Relaxed structures from a DFT study of Mg on C's site next to a vacancy of C in C (Fd-3m)

They can include metastable forms and reference structures, such as a clean host or a free molecule. Learned potentials proposed many of the starting structures, and made any amorphous part.

A periodic cell (C254Mg, charge -2, net moment 2 μB), relaxed in HSE06:
255
Lattice="-7.0907 7.0907 7.0907 7.0907 -7.0907 7.0907 7.0907 7.0907 -7.0907" pbc="T T T"
C 6.226 6.194 -6.188
C 7.11 5.321 -5.298
C 5.319 7.092 -5.319
C 6.207 4.432 -4.428
C 7.088 3.547 -3.543
C 5.318 5.319 -3.546
C 3.546 7.091 -3.546
C 6.202 2.659 -2.658
C 9.73 2.679 -2.655
C 4.431 4.432 -2.661
C 7.972 4.439 -2.656
C 2.659 6.204 -2.661
C 6.203 6.206 -2.658
C 4.433 7.976 -2.658
C 2.666 9.745 -2.656
C 3.543 1.772 -1.773
C 7.087 1.775 -1.773
C 10.614 1.789 -1.783
C 1.776 3.549 -1.771
C 5.315 3.546 -1.774
C 8.85 3.558 -1.773
C 3.546 5.319 -1.773
C 7.086 5.323 -1.772
C 1.773 7.088 -1.774
C 5.318 7.091 -1.772
C 3.55 8.859 -1.772
C 1.785 10.623 -1.773
C 2.658 0.885 -0.886
C 9.733 0.908 -0.876
C 0.893 2.666 -0.887
C 4.43 2.658 -0.888
C 7.964 2.672 -0.886
C 11.52 2.658 -0.884
C 2.661 4.434 -0.888
C 6.199 4.436 -0.886
C 4.431 6.204 -0.887
C 2.663 7.972 -0.886
C 6.203 7.976 -0.885
C 0.899 9.737 -0.886
C 0.885 13.293 -0.884
C 0.016 0.01 0.022
C 7.091 0 -0.001
C 1.776 1.773 0.003
C 5.317 1.768 -0.005
C 8.843 1.792 -0.003
C 0 3.549 0.003
C 3.545 3.545 -0.002
C 7.083 3.55 -0.003
C 1.772 5.318 -0.002
C 5.316 5.319 0
C 3.546 7.089 0
C 1.777 8.856 -0.002
C 0.019 10.616 -0.003
C 10.565 0.098 0.071
C 2.662 -0.887 0.889
C 6.206 -0.887 0.886
C 9.757 -0.865 0.879
C 0.906 0.883 0.906
C 4.432 0.881 0.883
C 7.973 0.889 0.887
C 11.512 0.908 0.903
C -0.89 2.679 0.906
C 2.66 2.657 0.885
C 6.201 2.654 0.879
C 9.746 2.666 0.89
C 0.884 4.433 0.885
C 4.43 4.43 0.884
C 7.975 4.434 0.885
C 2.656 6.203 0.884
C 6.203 6.204 0.888
C 0.881 7.974 0.879
C 4.431 7.976 0.888
C -0.884 9.746 0.887
C 2.661 9.748 0.885
C 0.893 11.519 0.89
C 3.547 -1.772 1.773
C 7.093 -1.774 1.773
C 1.785 0 1.786
C 5.319 -0.002 1.772
C 8.856 -0.001 1.78
C 0.002 1.776 1.78
C 3.548 1.765 1.768
C 7.089 1.771 1.771
C 10.639 1.792 1.793
C 1.772 3.545 1.77
C 5.318 3.532 1.76
C 8.862 3.548 1.774
C -1.773 3.558 1.786
C -0.008 5.321 1.768
C 3.544 5.318 1.772
C 7.09 5.315 1.769
C 1.759 7.091 1.76
C 5.315 7.088 1.777
C -0.002 8.862 1.771
C 3.542 8.863 1.769
C -1.774 10.629 1.78
C 1.775 10.635 1.774
C 4.431 2.646 2.646
C 6.201 4.412 2.64
C 0.873 6.204 2.646
C 2.639 7.974 2.64
C 2.661 -2.657 2.661
C 0.899 -0.887 2.672
C 4.433 -0.888 2.66
C 7.973 -0.885 2.663
C 11.524 -0.884 2.655
C -0.886 0.887 2.661
C 2.666 0.883 2.664
C 6.204 0.884 2.659
C 9.749 0.889 2.663
C -2.66 2.672 2.672
C 0.887 2.66 2.662
C 7.977 2.656 2.659
C -0.89 4.439 2.664
C 2.656 4.429 2.653
C -2.661 6.207 2.66
C 4.43 6.203 2.66
C -0.889 7.977 2.659
C 6.195 7.968 2.672
C -2.658 9.746 2.663
C 0.883 9.75 2.659
C 3.542 -3.542 3.546
C 5.318 -1.775 3.546
C 8.863 -1.774 3.543
C 0.002 0.001 3.549
C 3.55 0 3.55
C 7.088 -0.002 3.548
C -1.772 1.775 3.549
C 1.774 1.771 3.548
C 5.319 1.77 3.544
C 8.865 1.771 3.547
C -0.002 3.547 3.548
C 3.548 3.526 3.526
C 7.093 3.539 3.543
C -1.773 5.323 3.55
C 1.753 5.321 3.526
C 5.328 5.296 3.53
C -3.548 7.091 3.546
C -0.003 7.092 3.544
C 3.523 7.101 3.53
C -1.775 8.861 3.548
C 1.766 8.866 3.543
C 1.777 -1.77 3.553
C -3.543 3.55 3.553
C 7.083 7.069 3.553
C 5.296 8.856 3.553
C 9.747 -4.432 4.431
C 4.431 -2.66 4.433
C 7.976 -2.661 4.431
C 2.663 -0.886 4.437
C 6.203 -0.887 4.433
C 0.886 0.886 4.434
C 4.433 0.886 4.433
C 7.977 0.884 4.432
C -0.887 2.659 4.434
C 2.659 2.655 4.429
C 6.204 2.658 4.432
C -2.659 4.436 4.437
C 0.882 4.432 4.429
C 4.421 4.416 4.41
C 7.996 4.412 4.435
C 6.274 6.107 4.362
C -4.433 6.204 4.433
C -0.887 6.206 4.433
C 2.643 6.194 4.41
C -2.66 7.976 4.433
C 0.885 7.978 4.432
C 4.334 8.048 4.362
C 3.474 5.248 5.221
C 7.083 -5.325 5.339
C 5.315 -3.55 5.321
C 3.546 -1.772 5.32
C 7.09 -1.775 5.318
C 1.773 0.001 5.321
C 5.318 -0.001 5.318
C -0.002 1.771 5.321
C 3.546 1.774 5.318
C 7.092 1.77 5.317
C -1.772 3.546 5.321
C 1.765 3.538 5.32
C 5.319 3.546 5.317
C -3.545 5.319 5.32
C 0.001 5.319 5.318
C 7.106 5.296 5.308
C -1.774 7.091 5.318
C 1.773 7.092 5.317
Mg 4.874 6.648 5.762
C 2.656 -2.656 6.206
C 6.203 -2.66 6.205
C 0.885 -0.884 6.206
C 4.431 -0.886 6.205
C 7.976 -0.888 6.203
C 2.659 0.888 6.205
C 6.203 0.886 6.203
C -2.657 2.658 6.206
C 0.882 2.656 6.203
C 4.434 2.663 6.202
C -4.429 4.43 6.206
C -0.885 4.432 6.205
C 2.666 4.439 6.184
C 6.226 4.416 6.215
C -2.659 6.204 6.205
C 0.89 6.207 6.202
C -0.887 7.976 6.203
C 6.274 -6.134 6.302
C 5.328 -5.302 7.113
C 3.544 -3.544 7.092
C 1.772 -1.771 7.091
C 5.316 -1.772 7.09
C -0.001 0.001 7.093
C 3.546 0.001 7.09
C 7.086 0 7.086
C -1.772 1.772 7.093
C 1.772 1.775 7.092
C 5.318 1.774 7.09
C -3.544 3.545 7.091
C 0.002 3.545 7.092
C 3.553 3.558 7.082
C -5.317 5.317 7.092
C -1.772 5.319 7.09
C 1.785 5.326 7.083
C -3.545 7.089 7.09
C 5.415 5.248 7.162
C 4.43 -2.656 7.98
C 2.661 -0.884 7.975
C 6.199 -0.886 7.973
C 0.886 0.887 7.98
C 4.431 0.888 7.977
C -0.886 2.659 7.98
C 2.663 2.666 7.973
C -2.657 4.434 7.975
C 0.893 4.436 7.973
C 4.452 4.439 7.97
C 3.545 -1.771 8.864
C 1.776 -0.002 8.86
C 5.315 0.001 8.863
C -0.005 1.768 8.871
C 3.544 1.775 8.864
C -1.775 3.549 8.86
C 1.774 3.547 8.862
C 3.553 5.326 8.851
C 0.893 -0.885 9.743
C -2.658 2.666 9.743
C 2.663 4.436 9.743
C 2.66 -2.657 9.752
C 2.656 0.887 9.75
C 0.884 2.657 9.752
C -0.886 4.429 9.75
C 1.776 -1.776 10.636
C 1.765 1.768 10.641
C -0.005 3.538 10.641
C 3.544 3.545 10.634
C 0.874 0.878 11.531
C -0.895 2.647 11.531
C 1.768 -0.002 12.411

A periodic cell (C254Mg), relaxed in DD-r2SCAN (17.3% exact exchange):
255
Lattice="-7.0916 7.0916 7.0916 7.0916 -7.0916 7.0916 7.0916 7.0916 -7.0916" pbc="T T T"
C 6.203 6.206 -6.204
C 7.091 5.318 -5.318
C 5.317 7.094 -5.316
C 9.749 4.432 -4.432
C 4.435 6.201 -4.426
C 3.545 3.544 -3.545
C 5.33 5.306 -3.546
C 3.633 7.003 -3.466
C 9.749 2.659 -2.66
C 4.433 4.428 -2.658
C 7.978 4.432 -2.66
C 6.209 6.203 -2.658
C 2.663 6.192 -2.649
C 4.444 7.974 -2.649
C 2.737 9.84 -2.57
C 10.636 1.773 -1.774
C 1.772 3.543 -1.771
C 5.318 3.543 -1.773
C 8.863 3.547 -1.775
C 3.546 5.303 -1.758
C 7.093 5.319 -1.773
C 1.767 7.082 -1.759
C 5.333 7.09 -1.758
C 3.554 8.869 -1.759
C 1.777 10.642 -1.768
C 2.657 0.886 -0.886
C 9.75 0.886 -0.887
C 0.886 2.658 -0.887
C 4.427 2.658 -0.889
C 7.976 2.66 -0.889
C 2.658 4.424 -0.878
C 6.203 4.433 -0.889
C 0.884 6.191 -0.871
C 4.433 6.203 -0.881
C 2.658 7.978 -0.881
C 0.888 9.748 -0.887
C -0.001 0 0
C 3.543 0.001 0.001
C 10.634 0.003 0.001
C 1.772 1.772 0.001
C 5.309 1.772 -0.007
C 8.864 1.773 -0.004
C 0.001 3.545 0.001
C 3.543 3.541 0.003
C 7.089 3.548 -0.004
C 1.772 5.311 0.009
C 5.318 5.318 0.003
C -0.003 7.09 0.005
C 3.545 7.091 0.003
C 1.772 8.865 0.001
C 0 10.636 -0.001
C 2.657 -0.884 0.89
C 0.885 0.886 0.887
C 4.429 0.886 0.886
C 7.967 0.882 0.874
C 11.527 0.892 0.883
C -0.883 2.661 0.885
C 2.658 2.657 0.889
C 6.189 2.661 0.872
C 9.754 2.669 0.874
C 0.887 4.429 0.891
C 4.429 4.432 0.888
C 7.975 4.448 0.872
C -0.888 6.206 0.889
C 2.658 6.204 0.89
C 6.204 6.208 0.888
C 0.885 7.978 0.888
C 4.432 7.978 0.89
C -0.888 9.751 0.887
C 2.658 9.751 0.888
C 0.885 11.524 0.887
C 8.784 -0.089 1.685
C 10.725 1.852 1.685
C 3.543 -1.772 1.774
C 10.634 -1.772 1.776
C 1.772 0.001 1.775
C 5.315 -0.001 1.773
C 0 1.773 1.773
C 3.544 1.772 1.774
C 7.077 1.777 1.764
C 1.772 3.544 1.776
C 5.313 3.547 1.772
C -1.759 3.56 1.772
C 8.859 3.559 1.764
C 0.003 5.322 1.775
C 3.544 5.319 1.775
C 7.089 5.323 1.772
C -1.775 7.093 1.774
C 1.773 7.092 1.774
C 5.317 7.093 1.775
C -0.001 8.865 1.773
C 3.544 8.864 1.774
C -1.773 10.637 1.773
C 1.771 10.637 1.773
C 7.888 2.748 2.58
C 9.75 -2.66 2.66
C 0.885 -0.886 2.66
C 4.429 -0.887 2.66
C 7.967 -0.9 2.655
C -0.887 0.886 2.66
C 2.658 0.887 2.66
C 6.199 0.887 2.66
C -2.647 2.669 2.655
C 0.886 2.659 2.661
C 4.43 2.659 2.66
C -0.879 4.44 2.66
C 2.658 4.432 2.661
C 6.191 4.445 2.66
C -2.66 6.208 2.66
C 0.888 6.207 2.66
C 4.428 6.208 2.661
C -0.887 7.979 2.66
C 2.658 7.978 2.66
C 0.886 9.75 2.66
C 4.429 9.749 2.66
C -2.661 9.751 2.66
C -0.882 11.518 2.66
Mg 9.307 1.33 3.103
C 1.772 -1.773 3.545
C 5.309 -1.781 3.546
C 8.864 -1.778 3.546
C 0 0 3.546
C 3.544 0.001 3.545
C -1.769 1.773 3.546
C 1.772 1.773 3.546
C 5.317 1.773 3.546
C 0.001 3.547 3.546
C 3.545 3.546 3.547
C 7.086 3.55 3.541
C -1.766 5.327 3.546
C 1.773 5.319 3.546
C 5.312 5.324 3.546
C 0.001 7.094 3.546
C 3.543 7.093 3.546
C -1.774 8.865 3.545
C 1.772 8.864 3.546
C 5.317 8.864 3.546
C 0.002 10.635 3.545
C 3.542 10.635 3.546
C 7.077 -0.01 3.551
C -3.537 3.559 3.551
C 9.749 -4.433 4.432
C 4.427 -2.662 4.431
C 7.976 -2.662 4.433
C 2.658 -0.884 4.43
C 6.189 -0.901 4.434
C 0.886 0.887 4.432
C 4.43 0.886 4.433
C -0.885 2.66 4.433
C 2.658 2.658 4.432
C 6.205 2.657 4.43
C -2.646 4.448 4.434
C 0.887 4.432 4.432
C 4.431 4.433 4.433
C 7.98 4.431 4.43
C -4.433 6.207 4.433
C -0.885 6.21 4.431
C 2.658 6.205 4.433
C 6.203 6.205 4.433
C -2.663 7.979 4.43
C 0.886 7.979 4.432
C 4.431 7.978 4.433
C -0.887 9.75 4.431
C 7.888 0.807 4.521
C 5.318 -3.547 5.317
C 3.543 -1.77 5.315
C 7.089 -1.778 5.321
C 1.772 0.002 5.317
C 5.313 -0.001 5.321
C 0.001 1.773 5.32
C 3.545 1.773 5.319
C 7.086 1.767 5.324
C -1.769 3.548 5.321
C 1.773 3.543 5.316
C 5.319 3.545 5.318
C -3.546 5.323 5.321
C 0 5.319 5.317
C 3.545 5.318 5.319
C 7.092 5.317 5.318
C -5.32 7.092 5.319
C -1.777 7.093 5.315
C 1.772 7.092 5.318
C 5.318 7.092 5.319
C -3.549 8.864 5.317
C -0.002 8.864 5.317
C 4.433 -4.431 6.201
C 2.658 -2.652 6.197
C 6.203 -2.662 6.206
C 0.887 -0.882 6.203
C 4.429 -0.886 6.206
C -0.879 0.887 6.213
C 2.658 0.887 6.205
C 6.192 0.887 6.218
C -2.646 2.661 6.221
C 0.887 2.658 6.205
C 4.431 2.659 6.206
C -4.434 4.445 6.218
C -0.885 4.433 6.206
C 2.658 4.427 6.2
C 6.205 4.432 6.205
C -6.206 6.205 6.206
C -2.661 6.208 6.206
C 0.884 6.203 6.201
C 4.43 6.206 6.207
C -0.895 7.979 6.197
C 5.33 -5.319 7.08
C 3.546 -3.531 7.077
C 1.772 -1.765 7.084
C 5.318 -1.77 7.091
C 0.003 0.001 7.095
C 3.544 0.001 7.093
C -1.766 1.772 7.1
C 1.773 1.773 7.092
C 5.312 1.773 7.098
C -3.546 3.547 7.097
C 0 3.543 7.092
C 3.545 3.545 7.092
C -5.32 5.324 7.097
C -1.777 5.318 7.091
C 1.772 5.306 7.08
C 5.317 5.319 7.093
C -0.016 7.09 7.077
C 4.433 -2.655 7.977
C 2.658 -0.884 7.978
C 0.888 0.887 7.981
C 4.428 0.887 7.981
C -0.885 2.658 7.983
C 2.659 2.659 7.979
C -2.661 4.432 7.981
C 0.884 4.428 7.977
C 4.43 4.434 7.98
C -0.892 6.203 7.977
C 2.652 6.201 7.974
C 3.545 -1.77 8.864
C 1.773 0.001 8.866
C 0.001 1.772 8.867
C 3.543 1.773 8.866
C -1.777 3.541 8.866
C 1.772 3.544 8.865
C -0.016 5.303 8.863
C 2.658 -2.654 9.752
C 0.885 -0.885 9.751
C -0.887 0.886 9.752
C 2.658 0.887 9.752
C 0.886 2.658 9.752
C -0.895 4.424 9.752
C 1.772 -1.772 10.638
C -0.001 0 10.638
C 3.544 0.001 10.637
C 1.772 1.772 10.638
C -0.002 3.543 10.638
C 0.886 0.886 11.523
C -0.887 2.658 11.523
C 0.002 1.772 12.408
C -0.882 0.887 13.292

A periodic cell (C254Mg, charge -1, net moment 3 μB), relaxed in DD-r2SCAN (17.3% exact exchange):
255
Lattice="-7.0916 7.0916 7.0916 7.0916 -7.0916 7.0916 7.0916 7.0916 -7.0916" pbc="T T T"
C 7.105 5.319 -5.309
C 6.205 4.432 -4.432
C 6.202 7.976 -4.436
C 7.088 3.548 -3.545
C 5.317 5.32 -3.549
C 7.09 7.091 -3.546
C 5.317 8.864 -3.546
C 6.201 2.661 -2.659
C 9.727 2.685 -2.656
C 4.431 4.434 -2.662
C 7.97 4.441 -2.658
C 6.201 6.207 -2.66
C 4.433 7.976 -2.66
C 2.667 9.744 -2.658
C 3.545 1.774 -1.773
C 7.085 1.777 -1.773
C 10.607 1.8 -1.781
C 5.315 3.548 -1.774
C 1.778 3.552 -1.773
C 8.848 3.562 -1.773
C 3.546 5.32 -1.774
C 7.085 5.324 -1.773
C 1.774 7.089 -1.774
C 5.317 7.091 -1.773
C 3.55 8.859 -1.773
C 1.788 10.622 -1.773
C 2.66 0.886 -0.887
C 6.202 0.887 -0.887
C 9.723 0.915 -0.877
C 0.898 2.672 -0.887
C 4.43 2.66 -0.887
C 7.961 2.675 -0.885
C 2.662 4.436 -0.887
C 6.198 4.438 -0.886
C 0.886 6.205 -0.887
C 4.432 6.206 -0.886
C 2.664 7.972 -0.886
C 6.202 7.976 -0.885
C 0.901 9.735 -0.885
C 0.014 0.002 0.007
C 3.546 -0.001 0
C 7.088 0.001 0
C 1.777 1.775 0.001
C 5.317 1.772 -0.002
C 8.838 1.796 -0.002
C 3.546 3.548 0
C 0.001 3.551 0.001
C 7.082 3.553 -0.001
C 1.774 5.32 0
C 5.316 5.321 0.002
C 3.547 7.09 0.002
C 7.089 7.092 0.003
C 1.779 8.856 -0.001
C 5.318 8.863 0.003
C 0.022 10.612 -0.002
C 10.55 0.086 0.053
C 2.662 -0.887 0.888
C 6.204 -0.887 0.887
C 9.749 -0.87 0.878
C 0.901 0.886 0.899
C 4.431 0.884 0.885
C 7.97 0.891 0.887
C 11.509 0.896 0.888
C -0.888 2.675 0.899
C 2.661 2.66 0.886
C 6.201 2.658 0.883
C 9.745 2.667 0.887
C 0.886 4.435 0.886
C 4.431 4.433 0.888
C 7.974 4.435 0.887
C 2.659 6.205 0.888
C 6.203 6.206 0.89
C 0.884 7.975 0.883
C 4.432 7.977 0.89
C -0.883 9.744 0.887
C 2.661 9.748 0.887
C 0.893 11.519 0.887
C -0.878 13.283 0.888
C 3.546 -1.772 1.773
C 7.091 -1.773 1.774
C 1.781 -0.001 1.78
C 5.318 -0.001 1.773
C 8.853 -0.001 1.78
C 12.406 -0.003 1.765
C 0 1.774 1.776
C 3.546 1.769 1.771
C 7.087 1.772 1.773
C 10.636 1.788 1.783
C 1.772 3.546 1.772
C 5.318 3.538 1.767
C 8.862 3.549 1.774
C -1.775 3.555 1.78
C -0.005 5.32 1.771
C 3.546 5.32 1.778
C 7.091 5.318 1.773
C 1.764 7.092 1.767
C 5.317 7.091 1.781
C -0.002 8.861 1.773
C 3.544 8.865 1.773
C -1.775 10.627 1.78
C 1.775 10.636 1.774
C 2.659 -2.656 2.66
C 6.204 -2.659 2.66
C 0.893 -0.887 2.666
C 4.432 -0.887 2.66
C 7.973 -0.885 2.663
C 11.523 -0.886 2.652
C 2.662 0.885 2.662
C 6.203 0.885 2.66
C 9.749 0.887 2.66
C -2.661 2.667 2.666
C 0.886 2.66 2.661
C 4.432 2.65 2.653
C 7.978 2.656 2.659
C -0.889 4.437 2.662
C 2.657 4.431 2.657
C 6.204 4.417 2.65
C -2.661 6.206 2.66
C 0.876 6.206 2.653
C 4.434 6.208 2.668
C -0.889 7.977 2.66
C 2.643 7.978 2.65
C 6.197 7.972 2.674
C -2.659 9.747 2.663
C 0.882 9.752 2.659
C 3.54 -3.539 3.546
C 7.088 -3.548 3.548
C 1.773 -1.77 3.55
C 5.318 -1.773 3.547
C 8.864 -1.772 3.543
C 3.547 0 3.548
C 7.089 -0.002 3.548
C 10.637 -0.001 3.543
C 1.771 1.77 3.547
C 5.319 1.769 3.546
C 8.866 1.77 3.547
C -3.544 3.547 3.55
C -0.004 3.546 3.547
C 3.545 3.53 3.534
C 7.096 3.538 3.546
C -1.774 5.321 3.548
C 1.756 5.319 3.534
C 5.331 5.309 3.545
C -3.547 7.092 3.547
C -0.005 7.093 3.546
C 3.535 7.105 3.545
C -1.776 8.863 3.548
C 1.764 8.87 3.546
C 7.091 7.075 3.555
C 5.301 8.865 3.555
C 6.199 -4.434 4.436
C 9.75 -4.431 4.431
C 4.43 -2.657 4.433
C 7.978 -2.659 4.431
C 2.659 -0.885 4.435
C 6.203 -0.887 4.433
C 9.751 -0.887 4.43
C 0.883 0.885 4.433
C 4.432 0.885 4.434
C 7.978 0.883 4.432
C -0.889 2.657 4.433
C 2.656 2.654 4.432
C 6.207 2.654 4.432
C -2.659 4.433 4.435
C 0.88 4.43 4.432
C 4.429 4.417 4.426
C 8.002 4.41 4.435
C 6.291 6.119 4.379
C -4.431 6.204 4.433
C -0.889 6.206 4.434
C 2.643 6.203 4.426
C -2.661 7.977 4.433
C 0.88 7.981 4.432
C 4.345 8.065 4.379
C 3.448 5.222 5.233
C 7.095 -5.314 5.324
C 5.316 -3.544 5.32
C 3.544 -1.771 5.32
C 7.091 -1.773 5.318
C 1.771 0.001 5.32
C 5.318 -0.001 5.319
C -0.005 1.769 5.32
C 3.545 1.771 5.32
C 7.095 1.767 5.319
C -1.773 3.545 5.32
C 1.759 3.533 5.32
C 5.324 3.538 5.321
C -3.545 5.318 5.32
C -0.003 5.319 5.32
C 7.117 5.29 5.311
C -5.318 7.09 5.32
C -1.775 7.092 5.319
C 1.764 7.098 5.321
Mg 4.874 6.648 5.763
C 4.425 -4.425 6.204
C 2.654 -2.654 6.206
C 6.204 -2.657 6.205
C 0.883 -0.884 6.207
C 4.431 -0.886 6.205
C 2.657 0.886 6.206
C 6.204 0.884 6.205
C -2.658 2.657 6.207
C 0.879 2.653 6.206
C 4.433 2.658 6.205
C -4.428 4.428 6.206
C -0.888 4.431 6.206
C 2.654 4.428 6.2
C 6.233 4.405 6.214
C -6.199 6.199 6.204
C -2.66 6.205 6.205
C 0.884 6.207 6.205
C 6.301 -6.108 6.292
C 5.32 -5.304 7.099
C 3.542 -3.541 7.092
C 1.77 -1.77 7.092
C 5.317 -1.772 7.091
C 3.545 0 7.091
C 7.089 -0.001 7.09
C 1.77 1.772 7.094
C 5.319 1.77 7.092
C -3.544 3.544 7.092
C -0.002 3.544 7.094
C 3.55 3.548 7.088
C 5.403 5.232 7.145
C -5.315 5.316 7.092
C -1.774 5.319 7.091
C 1.774 5.324 7.088
C 4.43 -2.656 7.979
C 2.66 -0.885 7.977
C 6.202 -0.886 7.976
C 0.884 0.886 7.982
C 4.431 0.886 7.978
C -0.888 2.658 7.982
C 2.66 2.662 7.976
C -2.659 4.434 7.977
C 0.888 4.434 7.976
C 4.448 4.431 7.97
C 3.546 -1.771 8.865
C 1.776 -0.002 8.862
C 5.316 0 8.865
C -0.005 1.769 8.873
C 3.545 1.773 8.865
C 1.773 3.547 8.863
C -1.776 3.55 8.862
C 3.551 5.325 8.85
C 0.896 -0.886 9.745
C -2.66 2.67 9.745
C 2.662 4.436 9.743
C 2.661 -2.659 9.752
C 2.658 0.886 9.751
C 0.884 2.658 9.753
C 1.779 -1.777 10.637
C 1.77 1.771 10.64
C 3.545 3.547 10.635
C 0.883 0.881 11.528
